{"formula": "subsurface interstitial F under the Si-terminated CoSi2(111) surface", "case": "the most weakly bound atom of an adsorbed layer of 4.0 F atoms/nm² (2 per cell), with the others left on the surface, most stable site 2.58 to 5.16 Å deep", "xc": "rev-vdW-DF2", "remark": "a whole plane shifted sideways, so it may depend on the slab's size", "F height above the topmost atoms of the clean surface [Å]": -3.42, "minimum F–Si interatomic distance [Å]": 1.82, "minimum F–Co interatomic distance [Å]": 1.96, "minimum separation between this F and the remaining F adatoms [Å]": 6.45, "Bader net atomic charge Q(F) [e]": -0.95}
{"formula": "F substituting for one Al atom at a depth of 2.1 Å in Al/Ni-terminated NiAl(110)", "case": "F moves off-site on relaxation", "xc": "rev-vdW-DF2", "remark": "metastable, as a structure with a displaced host atom lies over 1 eV lower", "F height above the topmost atoms of the clean surface [Å]": -2.77, "off-site displacement of F [Å]": 1.14, "minimum F–Al interatomic distance [Å]": 1.82, "minimum F–Ni interatomic distance [Å]": 2.22, "Bader net atomic charge Q(F) [e]": -0.87, "largest atomic displacement in the host lattice [Å]": 0.34}
{"formula": "F absorbed interstitially just under the Al-terminated (001) surface of CuAl2 (θ phase)", "case": "F coverage 5.5 atoms/nm² (4 per cell), most weakly bound atom at its most stable subsurface site within 2.15 Å of the surface, the rest staying adsorbed", "xc": "rev-vdW-DF2", "F height above the topmost atoms of the clean surface [Å]": -1.65, "minimum F–Al interatomic distance [Å]": 1.82, "minimum separation between this F and the remaining F adatoms [Å]": 2.73, "Bader net atomic charge Q(F) [e]": -1.03}
{"formula": "interstitial F in the subsurface of Si-terminated C54-TiSi2(111)", "case": "axes a < b < c, the most weakly bound atom of an adsorbed layer of 10.3 F atoms/nm² (7 per cell), with the others left on the surface, most stable site up to 2.15 Å deep", "xc": "rev-vdW-DF2", "remark": "the clean surface is partly reconstructed; the layer reconstructs the surface, and other reconstructions may be lower", "F height above the topmost atoms of the clean surface [Å]": -2.69, "minimum F–Si interatomic distance [Å]": 1.87, "minimum F–Ti interatomic distance [Å]": 2.06, "minimum separation between this F and the remaining F adatoms [Å]": 4.67, "Bader net atomic charge Q(F) [e]": -0.92}
{"formula": "F substituting for one Si atom at a depth of 2.6 Å in Si/Ti-terminated Ti5Si3(0001)", "case": "F moves off-site on relaxation", "xc": "rev-vdW-DF2", "F height above the topmost atoms of the clean surface [Å]": -2.91, "off-site displacement of F [Å]": 0.94, "minimum F–Ti interatomic distance [Å]": 2.05, "Bader net atomic charge Q(F) [e]": -0.88, "largest atomic displacement in the host lattice [Å]": 0.52}
{"formula": "F in place of one Ti atom 4.2 Å below the TiN(100) surface", "case": "F moves off-site on relaxation", "xc": "rev-vdW-DF2", "remark": "run without spin, though it may be magnetic", "F height above the topmost atoms of the clean surface [Å]": -3.61, "off-site displacement of F [Å]": 0.94, "minimum F–Ti interatomic distance [Å]": 2.07, "minimum F–N interatomic distance [Å]": 2.11, "Bader net atomic charge Q(F) [e]": -0.68, "largest atomic displacement in the host lattice [Å]": 0.49}
{"formula": "Ru/Si-terminated RuSi(110) (CsCl structure) with one Si atom at a depth of 4.2 Å replaced by F", "xc": "rev-vdW-DF2", "F height above the topmost atoms of the clean surface [Å]": -4.26, "off-site displacement of F [Å]": 0.05, "minimum F–Ru interatomic distance [Å]": 2.59, "minimum F–Si interatomic distance [Å]": 2.85, "Bader net atomic charge Q(F) [e]": -0.73, "largest atomic displacement in the host lattice [Å]": 0.13}
{"formula": "fluorine replacing one aluminum atom in the outermost layer of the (110) surface of RuAl terminated by aluminum and ruthenium", "case": "F moves off-site on relaxation", "xc": "rev-vdW-DF2", "F height above the topmost atoms of the clean surface [Å]": 1.41, "off-site displacement of F [Å]": 2.35, "minimum F–Al interatomic distance [Å]": 1.79, "Bader net atomic charge Q(F) [e]": -0.82, "largest atomic displacement in the host lattice [Å]": 0.26}
{"formula": "F adatom on Ir(111)", "case": "weakest-bound of 3 F_ads per cell (5.2 nm⁻²), lowest-energy site, the rest coadsorbed", "xc": "rev-vdW-DF2", "remark": "metastable, as a structure with another adatom moved lies lower", "F height above the topmost atoms of the clean surface [Å]": 1.98, "minimum F–Ir interatomic distance [Å]": 1.94, "minimum separation between this F and the remaining F adatoms [Å]": 2.84, "Bader net atomic charge Q(F) [e]": -0.49}
{"formula": "TaSi2(10-12) slab with one F atom substituted at the Ta site 1.2 Å below its Si-terminated surface", "case": "F moves off-site on relaxation", "xc": "rev-vdW-DF2", "remark": "metastable, as the impurity lies over 1 eV lower away from the site", "F height above the topmost atoms of the clean surface [Å]": 0.44, "off-site displacement of F [Å]": 2.27, "minimum F–Si interatomic distance [Å]": 1.82, "minimum F–Ta interatomic distance [Å]": 2.23, "Bader net atomic charge Q(F) [e]": -0.85, "largest atomic displacement in the host lattice [Å]": 0.98}
{"formula": "F substituting for one Sc atom at a depth of 2.6 Å in Al/Sc-terminated Al3Sc(111)", "case": "F moves off-site on relaxation", "xc": "rev-vdW-DF2", "F height above the topmost atoms of the clean surface [Å]": -1.88, "off-site displacement of F [Å]": 1.60, "minimum F–Al interatomic distance [Å]": 1.97, "Bader net atomic charge Q(F) [e]": -1.07, "largest atomic displacement in the host lattice [Å]": 0.18}
{"formula": "interstitial F in the subsurface of Al/Co-terminated CoAl(110)", "case": "1.5 fluorine atoms per nm², in the most stable of the sites lying 2.15 to 4.3 Å under the surface", "xc": "rev-vdW-DF2", "F height above the topmost atoms of the clean surface [Å]": -2.24, "minimum F–Co interatomic distance [Å]": 1.88, "minimum F–Al interatomic distance [Å]": 1.91, "Bader net atomic charge Q(F) [e]": -0.99}